Computed values

* rhombohedral Y₄Bi₃S (R3̄m): r2SCAN+rVV10 density 7.42 g/cc, energy relative to the most stable decomposition products 58 meV/atom, atomisation energy per atom 4.89 eV per atom, total density of states (TDOS) at E_F 0.24 per eV per atom
* SnAs2O7 (P212121): r2SCAN meta-GGA density 4.17 g/cc, energy relative to the most stable decomposition products 80 meV/atom, atomisation energy per atom 4.27 eV per atom
* hexagonal cadmium metaborate (P6₃): r2SCAN meta-GGA density 5.38 g/cc, energy relative to the most stable decomposition products 6 meV/atom, atomisation energy per atom 5.80 eV per atom
* RbSc3Ru2Sn (I4/mmm): r2SCAN meta-GGA density 5.36 g/cc, energy relative to the most stable decomposition products 65 meV/atom, atomisation energy per atom 4.60 eV per atom, total density of states (TDOS) at E_F 0.59 per eV per atom
* Ti2W2AlC3 (P-6m2): r2SCAN meta-GGA density 9.34 g/cc, atomisation energy per atom 6.97 eV per atom, total density of states (TDOS) at E_F 0.416 per eV per atom
* cubic CeTh₃O₈ (I4̄3m): r2SCAN meta-GGA density 9.30 g/cc, energy relative to the most stable decomposition products 5 meV/atom, atomisation energy per atom 7.78 eV per atom
* tetragonal Ni₃GeSi₅ (P4/nmm): r2SCAN meta-GGA density 5.36 g/cc, energy relative to the most stable decomposition products 32 meV/atom, atomisation energy per atom 4.88 eV per atom, total density of states (TDOS) at E_F 0.25 per eV per atom
* tetragonal Al₂BiSb (I4̄2d): r2SCAN+rVV10 density 5.24 g/cc, energy relative to the most stable decomposition products 14 meV/atom, atomisation energy per atom 3.31 eV per atom
* orthorhombic Al₂GeO₄ (Ama2): r2SCAN meta-GGA density 3.29 g/cc, energy relative to the most stable decomposition products 139 meV/atom, atomisation energy per atom 5.82 eV per atom
* rhombohedral ScIn₃Se₆ (R3): r2SCAN+rVV10 density 5.69 g/cc, energy relative to the most stable decomposition products 44 meV/atom, atomisation energy per atom 3.78 eV per atom
* orthorhombic La₂NiBi (Pnma): r2SCAN+rVV10 density 7.89 g/cc, energy relative to the most stable decomposition products -1 meV/atom, atomisation energy per atom 4.77 eV per atom, total density of states (TDOS) at E_F 0.21 per eV per atom
* HfTi3N (Pmn21): r2SCAN meta-GGA density 7.18 g/cc, energy relative to the most stable decomposition products 53 meV/atom, atomisation energy per atom 5.88 eV per atom, total density of states (TDOS) at E_F 0.59 per eV per atom
* cubic Ga₇As₅Se₃ (P2₁3): r2SCAN+rVV10 density 5.25 g/cc, energy relative to the most stable decomposition products 12 meV/atom, atomisation energy per atom 3.49 eV per atom
* rhombohedral Na₇Bi₂Nb₅O₂₁ (R3̄): r2SCAN meta-GGA density 4.95 g/cc, energy relative to the most stable decomposition products 10 meV/atom, atomisation energy per atom 5.28 eV per atom
* Pt2CuIn (P4/mmm): r2SCAN meta-GGA density 15.31 g/cc, energy relative to the most stable decomposition products 9 meV/atom, atomisation energy per atom 4.84 eV per atom, total density of states (TDOS) at E_F 0.26 per eV per atom
* Mg3ZnO4 (Pm-3m): r2SCAN meta-GGA density 4.46 g/cc, energy relative to the most stable decomposition products 22 meV/atom, atomisation energy per atom 4.86 eV per atom